Computed values

SrScAgTe3 (space group Cmcm); MACE-MPA-0+D3(BJ) (machine-learned potential); lowest optical phonon at the zone centre (negative if imaginary) 40.00 cm⁻¹
ScAg₂F₅ (space group Immm); PET-MAD-S 1.6 (machine-learned potential); lowest optical phonon at the zone centre (negative if imaginary) 71.23 cm⁻¹
Al₃NP₂ (space group P3m1), at p = 5 GPa; DFT (PBEsol); lowest optical phonon at the zone centre (negative if imaginary) 77.17 cm⁻¹
LaInO3 (space group P63/mmc); r2SCAN+D3(BJ); lowest optical phonon at the zone centre (negative if imaginary) 71.01 cm⁻¹; mean electronic relative permittivity 4.175; long-wavelength refractive index (mean over directions) 2.043; birefringence (extraordinary less ordinary index) -0.026
hcp Cd (space group P63/mmc), at 3 GPa; hybrid DFT (HSE06); lowest optical phonon at the zone centre (negative if imaginary) 42.88 cm⁻¹
AgNa₂Cl₃ (space group Immm), under biaxial strain of +1% in the (001) plane; DFT (r2SCAN); lowest optical phonon at the zone centre (negative if imaginary) 59.11 cm⁻¹
ZnRh2 (space group Fd-3m); HSEsol; lowest optical phonon at the zone centre (negative if imaginary) -123.6 cm⁻¹
GaIn₄P₂As₃ (space group R3m); DFT (r2SCAN); lowest optical phonon at the zone centre (negative if imaginary) 34.76 cm⁻¹; mean lattice thermal conductivity at 300 K 20.45 W/(m K); lattice thermal conductivity across the c axis at 300 K 21.52 W/(m K); mean lattice thermal conductivity at 300 K with a single isotope of each element 20.54 W/(m K)